Simulation summary

- hydroxylated β-Ga2O3 substrate, (010) face, OH site density 5.8 nm^-2 (terminal) and 5.8 nm^-2 (bridging), reaction O-H* + Si2Cl6 → O-Si(SiCl3)Cl2* + HCl (first ligand exchange; SiCl3 = trichlorosilyl), periodic surface cell, 1.37 nm²: rev-vdW-DF2//r²SCAN+rVV10 (remark: not checked against measurements) adsorption energy before reaction, E(adsorbed) − E(separated) -0.62 eV, ΔE_rxn from the separated reactants to the separated products -0.64 eV, E(adsorbed products) − E(separated reactants), before desorption -0.95 eV, ΔE_des of the gaseous product 0.32 eV
- amorphous In-Ga-Zn oxide (In:Ga:Zn = 2:3:1), O atom (bonded to 1 In, 1 Ga and 1 Zn; 3.52 Å from the defect) at an O vacancy holding one H (charge +1; as H on metal; the missing O was bonded to 2 In and 1 Ga; nearest metals Ga at 1.7 Å, In at 2.1 Å, In at 3.3 Å, In at 3.5 Å and Ga at 3.6 Å): r²SCAN (remark: not checked against measurements; a learned potential made the glass; without the cell's charged background, about 0.2 eV higher per unit of positive charge; with the core hole its sign may differ) initial-state O 1s core-level shift (CLS) from the mean O binding energy in the defect-free film -0.27 eV, O 1s binding energy shift in the initial-state approximation, relative to the same atom without the defect -0.01 eV
- 180° (100) wall between ferroelectric domains of Pca21 orthorhombic HfO2, with the tetragonal pattern reversed and the polar layers shifted by half a cell: HSE06 on r²SCAN+rVV10 geometries (remark: not checked against measurements) domain wall energy per unit area 857.6 mJ/m², energy barrier for collective wall migration by one step (O remains in its cation tetrahedron) 317.9 mJ/m²
- the reaction CH2CCH2* → CH2C* + CH2* on Cu(111): rev-vdW-DF2 length of the breaking C-C bond at the TS 2.27 Å, magnitude of the TS imaginary frequency with the slab atoms held fixed 173 cm⁻¹, net QTAIM charge on the adsorbate in the transition state -0.76 e, E_ZPE(TS) − E_ZPE(IS) -0.10 eV
- CH3 adsorbed on Al-terminated θ-CuAl2(001) precovered with 4.1 CH3 per nm², 1.46 nm² cell: rev-vdW-DF2 (remark: this method missed its lab check on clean surfaces; the surface itself rearranges) binding energy to the surface (negative if bound) -2.29 eV, ΔΔE_ads vs. clean surface (positive = weaker binding) -0.02 eV
- amorphous Ga-Zn oxide (Ga:Zn = 1:5), O atom (bonded to 1 Ga and 3 Zn; 2.61 Å from the defect) at an O vacancy holding one H (charge +1; as H on metal; the missing O was bonded to 1 Ga and 3 Zn; nearest metals Zn at 1.5 Å, Zn at 2.1 Å, Zn at 2.1 Å, Ga at 2.4 Å and Zn at 3.4 Å): LAK on r²SCAN geometries (remark: such values missed their lab check; a learned potential made the glass) oxygen-17 quadrupolar coupling C_Q -2.80 MHz
- a-InGaO (In:Ga = 1:5), O atom (bonded to 3 Ga; 3.76 Å from the defect) at interstitial H (charge -1; as a hydroxyl; nearest metals Ga at 2.4 Å, Ga at 2.7 Å, In at 2.7 Å, Ga at 2.9 Å and Ga at 3.6 Å): r²SCAN (remark: such values missed their lab check; a learned potential made the glass; metals trap two of the electrons, and in HSE06 such forms are almost never as stable as charge +1; includes a lasting rearrangement of the glass) oxygen-17 quadrupolar coupling C_Q 5.12 MHz, quadrupolar asymmetry parameter ηQ 0.51
- 2H-WSe2, La_{W}: DD-RSH-CAM (remark: this method missed its lab check) maximum stable charge state 0.00 e
- Si-N hydrolysis in SiF3-NHSiH3 (SiN cluster model, aqueous, F⁻-assisted), associative pathway, 3 additional explicit waters, etchant concentration 1 mol/L: DLPNO-CCSD(T)/CBS//B3LYP-D4 plus ωB97M-V/SMD solvation (remark: this method missed its lab check; another path, with a much lower barrier, may be taken instead; ωB97M-V's Si-N barriers are far below those from measured etch rates) largest free energy barrier at 25 °C measured from the reactants or any preceding minimum 75.1 kJ mol⁻¹, log10 k (Eyring, per bond, k in s⁻¹, 25 °C, 1 M etchant) -0.4
- O vacancy near the SiO2/Si(001) interface (model 2), 1.4 Å into the amorphous SiO2 from interface 1, total charge 0, reaction: Si-Si + H2O → Si-OH + H-Si: RPBE (remark: one path at one site in one model; not checked against measurements) ETS − EFS 2.10 eV
- GaN (space group P63mc), ordered substitutional alloy with Sc occupying 1/4 of the Ga sites, wurtzite, charge-neutral Ga3ScN4 supercell, space group P3m1, Sc occupying entire (0001) planes, uniaxial tension along [0001], other stress components relaxed: r²SCAN volume strain εV in tension at ε = 1% 0.5 %, volume strain εV in tension at ε = 2.5% 1.3 %, volume strain εV in tension at ε = 5% 2.8 %, volume strain εV in tension at ε = 7.5% 4.5 %, volume strain εV in tension at ε = 10% 6.3 %, volume strain εV in tension at ε = 12.5% 8.4 %
- the reaction Si(CH3)3(OC(CH3)(CHC(CH3)(O)))* → Si(CH3)2(OC(CH3)(CHC(CH3)(O)))* + CH3* on Ru(0001): harmonic transition-state theory on optB88-vdW//rev-vdW-DF2 (remark: the same calculation in rev-vdW-DF2 missed its lab check on barriers) log10 of the forward rate constant in s⁻¹ at 200 °C 1.6, log10 of the forward rate constant in s⁻¹ at 300 °C 3.4, log10 of the forward rate constant in s⁻¹ at 400 °C 4.7, lg(k_rev/s⁻¹) at 300 °C, site-normalised, unit coverages 0.2, log10 of the reactive sticking coefficient at 300 °C 0.0
- gaseous triisopropoxooxovanadium (VO(OiPr)3), C atom (bonded to H, O and 2 C; one of 3 alike), isolated-molecule calculation: PBEsol ΔSCF on r²SCAN+rVV10 geometries (remark: its lab check passed, but lacked some of these elements) carbon 1s ionisation energy referred to the vacuum level and calibrated against one measured line 291.98 eV, carbon 1s core-electron binding energy shift (ΔCEBE) from C bonded to 4 H in gaseous CH4 1.14 eV
- O + Rb system (two neutral atoms in free space), lowest electronic state found, relative to the separated-atom limit: scalar-relativistic LDA (remark: not checked against measurements) V(r = 1.6 Å) -0.930 eV, V(r = 1.8 Å) -2.794 eV, V(r = 2 Å) -3.526 eV
- wurtzite AlN with Lu on 16.7% of the cation sites, (0001) film at +2% biaxial strain, one quasi-random Al40Lu8N48 cell, lowest unconstrained path found for polarization reversal in 48 formula units: r²SCAN (remark: not checked against measurements) barrier height for polarization switching 64.6 meV per formula unit
- hydrogen interstitial (H_i) in low-density amorphous InGaZnO4, density 4.75 g/cc, S5 (168-atom structural model): r²SCAN (remark: a learned potential made the glass; not checked against measurements) site-averaged energy over all O sites above the lowest-energy form found, q = +1 0.84 eV, energy standard deviation across all O sites, charge +1 0.32 eV
- amorphous In-Ga-Zn oxide (In:Ga:Zn = 3:1:2), O atom (neighbours Ga at 2.02 Å (which has 6 O), In at 2.17 Å (6 O), In at 2.19 Å (6 O), In at 2.22 Å (6 O)), defect-free, quenched sample 3: r²SCAN (remark: not checked against measurements; a learned potential made the glass) initial-state O 1s core-level shift (CLS) from the mean O binding energy in the defect-free film -0.34 eV
- polar orthorhombic (Pca21) HfO2 with Ca on 6.25% of the cation sites and compensating vacancies on 3.12% of the O sites, stress-free, one quasi-random Hf30Ca2O62 cell: PBEsol (remark: not checked against measurements) a-axis length 5.238 Å, unit-cell edge b 5.022 Å, cell parameter c 5.083 Å
- polar o-Hf0.5Zr0.5O2 co-doped on the cation sublattice with In (12.5%) and Nb (12.5%), zero external stress, random alloy modelled by one Hf12Zr12In4Nb4O64 SQS: r²SCAN (remark: not checked against measurements) theoretical energy band gap (counting any defect levels) 3.5 eV
- freestanding (101)-oriented tetragonal Hf0.5Zr0.5O2 (P42/nmc) thin film with a thickness of 5 cation layers, indexed with a = 3.6 Å, b = 3.6 Å, c = 5.2 Å, alternating Hf/Zr planes, -3% in-plane biaxial strain, unpassivated: one-shot HSE06 on r²SCAN+rVV10 orbitals and geometries (remark: not checked against measurements; the k-mesh can miss a band edge) E_vac − E_CBM(bulk) at the positive polar face 1.94 eV, electron affinity of the P− face measured from the bulk EC 2.49 eV
- H-terminated Si0.5Ge0.5(100)-(2×1) with one H per dimer atom, etch step (*Ge)2(*GeH)SiH + HF(g) → (*Ge)(*GeH)SiHF + *GeH (HF breaking the Si-Ge back bond), cleavage of the 2.39 Å bond of the Si initially coordinated by H at 1.49 Å and Ge at 2.38, 2.39 and 2.45 Å, cell area 1.22 nm²: r²SCAN+rVV10 (remark: one random arrangement of the alloy) d(Si–F) of the new bond in the product 1.61 Å, d(Ge–H) of the new bond in the product 1.54 Å
- aqueous-phase reaction of HF with SiH2(OH)-SiH2SiH3 (Si cluster model) that breaks the Si-Si bond, 3 extra explicit H2O, [etchant] = 1 M, associative alternative to the lowest pathway found: PBE0-D3(BJ)/SMD//B3LYP-D4 (remark: this method missed its lab check) largest free energy barrier at 25 °C measured from the reactants or any preceding minimum 82.2 kJ mol⁻¹
- reaction CH3C* → CH3* + C* on MnP-type RhSi(011): non-spin-polarized r²SCAN+rVV10//rev-vdW-DF2 in VASP (remark: the same calculation in rev-vdW-DF2 missed its lab check; these minima needn't be the lowest) forward energy barrier measured from the nearest reactant-side minimum along the reaction path 1.818 eV, barrier of the reverse reaction from the nearest minimum on the product side of the transition state 1.354 eV
- alpha-cristobalite SiO2 (101) surface carrying 4.9 × 10¹⁴ single silanols/cm², band of the bend of OH bonded to Ru and Si (one mode per cell) at the reacting site after the step O-H* + Ru(EtCp)(dmpd) → O-Ru(EtCp)* + Hdmpd (dmpd = 2,4-dimethylpentadienyl), supercell cross-section 1.6 nm²: PBEsol (remark: not checked against measurements; the product may have lower forms) integrated IR absorption intensity per cell, polarised along the surface normal 9.2 km/mol
- aqueous complex formation ([Zn(H2O)6]^2+ + CHN4^- = [Zn(CHN4)(H2O)5]^+ + H2O), ligand, in any protonation state: tetrazolate: LC-ωPBE-D3(BJ)/SMD//B3LYP-D4 with no outer waters (remark: the same calculation in ωB97M-V/SMD missed its lab check; the method's mean absolute error on like measurements is 8.8 log units) log10 of the stability constant at 25 °C 5.9
- hexagonal 2H-MoTe2 (P63/mmc) with Mo sites 3.12% occupied by Ta (4.1×10²⁰ dopants/cm³), bulk layered host at its undoped r2SCAN+rVV10 lattice constants, regularly spaced neutral dopants, without spin-orbit effects: TASK on r²SCAN+rVV10 geometries (remark: not checked against measurements) spectral weight retained by the unfolded band at EF 69 %, projection of the band onto Ta atoms at the Fermi surface 5.1 %, fraction of the band on the replaced host atom prior to doping, at the Fermi surface 2.4 %
- gaseous GeCl2(NMe2)⁻, singlet, anion of: dichloro(dimethylamido)germanium: ωB97X-D3(BJ) smallest germanium–chlorine internuclear separation (central atom to ligand) 2.306 Å, longest centre–ligand distance r_max(Ge–Cl) 2.361 Å, interatomic distance d(Ge-N) 1.896 Å, angle subtended at Ge by two Cl atoms 96 degrees, minimum Cl-Ge-N angle 96 degrees, max. bond angle Cl-Ge-N 97 degrees
- Li + Tl system (two neutral atoms in free space), lowest state found, impact parameter b = 0, vs. Ecm: scalar-relativistic ωB97M-V (remark: not checked against measurements) closest-approach distance at 300 eV 0.560 Å, closest-approach distance at 1000 eV 0.3642 Å, closest-approach distance at 3000 eV 0.2269 Å
- a-InZnO (In:Zn = 1:3), O atom (neighbours Zn at 1.94 Å (which has 4 O), In at 2.03 Å (5 O), Zn at 2.06 Å (4 O), Zn at 2.09 Å (6 O); 2.53 Å from the defect) at interstitial H (charge -1; as H on metal; nearest metals Zn at 1.7 Å, Zn at 1.7 Å, Zn at 2.9 Å, In at 2.9 Å and Zn at 3.1 Å): r²SCAN (remark: such values missed their lab check; a learned potential made the glass; usually not the lowest form at this charge) oxygen-17 quadrupolar coupling C_Q -3.05 MHz, quadrupolar asymmetry parameter ηQ 0.78
- Ir(111)-(2×2) with 0.25 ML of O in fcc sites, C atom (in C2H3O; bonded to 3 H and C) of reacted acetic acid (split into C2H3O (on Ir and O) and OH (on Ir)), areal coverage of 0.98 per square nanometer: r²SCAN ΔSCF on r²SCAN+rVV10 geometries (remark: not checked against measurements; other products may be lower) C 1s core-level shift (CLS) referenced to C with 3 H and one C as neighbors in the free AcOH molecule, with the surface's pre-adsorption work function added -1.26 eV, C 1s XPS shift, initial-state part (ref. C bonded to 3 H and 1 C in AcOH gas, Φ of adsorbate-free surface added) 0.64 eV, final-state contribution to the C 1s core-level shift relative to C bonded to 3 H and C in gas-phase AcOH after adding the work function of the adsorbate-free surface -1.90 eV
- fcc Rh(100) with 4.3 Cl atoms per nm², deposited at random and annealed, mean of 2 samples, 116 Å² surface cell: PBEsol + Boltzmann transport (remark: the same calculation in r2SCAN missed its lab check) non-specularity 1 − p of electron scattering (0 if specular) 0.844, surface-scattering contribution to the resistivity–thickness product per surface, thick-film limit 5.65 μΩ cm nm
- clean GaN(10-10) surface, neutral Sn atom on Ga's site, periodic surface cell, 1.32 nm²: r²SCAN+rVV10 (remark: the reference has a trapped carrier, so it depends on that one's depth) bond-averaged d(Sn–host) for Sn in the surface atomic layer 2.10 Å, mean Sn–host bond distance with Sn in the 2nd atomic layer 2.04 Å, mean Sn–host bond distance with Sn in the 3rd atomic layer 2.06 Å, mean length of the Sn atom's bonds to the host (in the fourth atomic layer) 2.04 Å, d_avg of the Sn–host bonds with Sn in atomic layer 6 2.04 Å